Simulation summary

r2SCAN+rVV10 predicts that a surface Co atom (bonded to 7 Si, and to Cl of the adsorbate; 0.5 Å below the adsorbate-free surface's top heavy atom) beside reacted BCl3 (split into BCl2 (on Co and Si) and Cl (on Co and Si)) on bare CoSi2(111), ending in a Si-Co-Si trilayer (coverage 0.91 per nm²) (remark: other products may be lower) has a shortest bond length Co-Si of 2.31 Å, a longest bond length Co-Si of 2.37 Å and a bond length Co-Cl (to the adsorbate) of 2.37 Å.